[RPBE//rev-vdW-DF2] CH₂CC adsorbed on the Ni(111) surface (remark: the same calculation in rev-vdW-DF2 missed its lab check): formation energy referenced to gas-phase CH₄ and H₂ = 4.74 eV
[r2SCAN + SOC] Pt₃Sb₂ (Ibam), r²SCAN meta-GGA geometry, axes labelled b, a, c from longest to shortest: areal ballistic conductance for transport normal to the (001) plane = 0.302 ×10¹⁵ S/m², areal ballistic conductance for transport normal to the (100) plane = 0.264 ×10¹⁵ S/m², areal ballistic conductance for transport normal to the (010) plane = 0.292 ×10¹⁵ S/m², areal ballistic conductance for transport normal to the (110) plane = 0.292 ×10¹⁵ S/m², areal ballistic conductance for transport normal to the (101) plane = 0.289 ×10¹⁵ S/m², areal ballistic conductance for transport normal to the (011) plane = 0.308 ×10¹⁵ S/m²
[HSE06 ΔSCF on r2SCAN geometries] amorphous 5:1:3 indium-gallium-zinc oxide, O atom (neighbours Zn at 1.97 Å (which has 4 O), Zn at 2.03 Å (4 O), In at 2.14 Å (5 O), In at 2.19 Å (5 O)), pristine, quenched model 3 (remark: not checked against measurements; a learned potential made the glass): EB(O 1s) − ⟨EB(O 1s, defect-free film)⟩ = 0.09 eV
[r2SCAN + transition-state theory with r2SCAN vibrations] Rh₂Si (Pnma), Rh-rich by 0.2 at.% (remark: this method missed its lab check on diffusion in compounds; a lower path may exist): Ea(Rh, ∥ c, 300 °C) for net transport, non-tracer = 3.42 eV, base-10 logarithm of the net-transport diffusion coefficient of rhodium along [001], as distinct from its tracer value, in cm²/s at 100 °C = -45.8, base-10 logarithm of the net-transport diffusion coefficient of rhodium along [001], as distinct from its tracer value, in cm²/s at 300 °C = -29.7, base-10 logarithm of the net-transport diffusion coefficient of rhodium along [001], as distinct from its tracer value, in cm²/s at 400 °C = -25.2, c-axis diffusion prefactor D0 for net mass transport of Rh (non-tracer) = 3 cm²/s, c-axis diffusion activation volume of Rh for net transport, not tracer diffusion = 1.04 atomic volumes
[ωB97X-D3(BJ)] gas-phase reaction Al(CH3CH(CH3)O)(CH3)2 + Si(NH2)4 → Al(NHSi(NH2)3)(CH3CH(CH3)O)(CH3) + CH4, second reactant: a molecular model of an amino group; surface modeled: silicon nitride (remark: the new group bends back onto the metal, which a surface may not allow): Al–N internuclear separation for the new bond in the first-listed product = 1.85 Å, Mayer's bond order for the new aluminum-nitrogen bond in the first-listed product = 0.87, net atomic charge of Al in the first product by Hirshfeld partitioning = 0.51 e
[scalar-relativistic CCSD(T)] isolated system of one neutral hydrogen atom and one neutral palladium atom, lowest electronic state found, relative to the separated-atom limit (remark: not checked against measurements): interaction potential at an internuclear distance of 0.05 Å = 8671.0 eV, interaction potential at an internuclear distance of 0.07 Å = 5417.8 eV, interaction potential at an internuclear distance of 0.1 Å = 3156.0 eV, interaction potential at an internuclear distance of 0.125 Å = 2180.6 eV, interaction potential at an internuclear distance of 0.15 Å = 1581.1 eV, interaction potential at an internuclear distance of 0.2 Å = 927.9 eV
[transition-state theory on ωB97M-V//r2SCAN+rVV10] amorphous SiO₂ with an areal OH density of 4.1 groups/nm², reaction O-H* + (O)2Si(SiCl3)Cl* → (O)3Si(SiCl3)* + HCl (later ligand exchange; following O-H* + Si2Cl6 → O-Si(SiCl3)Cl2* + HCl and then O-H* + O-Si(SiCl3)Cl2* → (O)2Si(SiCl3)Cl* + HCl; the grafted Si is bonded to two O of the surface; SiCl3 = trichlorosilyl), 1.45 nm² supercell (remark: r2SCAN+rVV10 missed its lab check on barriers; may be largely strain; one patch of a glass that a learned potential made): log10 of the rate constant in s⁻¹ at 100 °C = -25.1, log10 of the rate constant in s⁻¹ at 200 °C = -17.2, log10 of the rate constant in s⁻¹ at 300 °C = -12.1, log10 of the rate constant in s⁻¹ at 400 °C = -8.5
[r2SCAN-D4//PBE0-D3(BJ)] gas-phase reaction [Al(SiMe3)3]2 → 2 Al(SiMe3)3 (remark: not checked against measurements): dissociation enthalpy (T = 298 K) = 139.9 kJ/mol
[r2SCAN + T-matrix and Boltzmann transport] wurtzite ZnO (P63mc), H on O's site, charge +1, no free-carrier scattering, 1e20 defects/cm³, averaged over directions (remark: this method missed its lab check on dopants that give free carriers; the defect's scattering is probably a little low; rough, as an atom is too loosely held to be harmonic): lattice thermal conductivity at 300 K with defect scattering from force-constant changes only = 26.4 W/mK
[DFT (PBEsol)] rutile-type TiO₂ with 2 substitutional Ga on the Ti sublattice and 1 vacancy on the O sublattice per 8-formula-unit cell, lowest-energy configuration found, (110) film epitaxially strained to SnO₂, space group P1, axes of the ideal rutile cell with a ≤ b (remark: the same calculation in PBEsol on the r2SCAN+rVV10 structure missed its lab check; for one orientation of the dopants): high-frequency dielectric constant along a = 5.63, bb component of the electronic dielectric tensor = 5.77, optical dielectric constant along the c axis = 6.31
[transition-state theory on optB88-vdW//r2SCAN+rVV10] bare Ru(0001), tetrakis(dimethylamido)hafnium adsorbed on a full inhibitor layer of trimethoxy(propyl)silane (bound by Si(nPr)(OMe)3 → SiC6H15O3* + ½ H2; 1.9 per nm²), 1.57 nm² cell (remark: not checked against measurements; with estimated vibrations): activation energy for molecular desorption from the Arrhenius equation at 250 °C = 0.84 eV, log10 of the molecular desorption rate constant in s⁻¹ at 150 °C = 9.0, log10 of the molecular desorption rate constant in s⁻¹ at 250 °C = 11.0, log10 of the molecular desorption rate constant in s⁻¹ at 350 °C = 12.2
[hybrid DFT (HSE06)] rhombohedral antimony telluride (R-3m), gallium replacing antimony (remark: a further charge may be stable; this method missed its lab check): highest stable charge state = 0.00 e, q_min (lowest stable charge state) = -2 e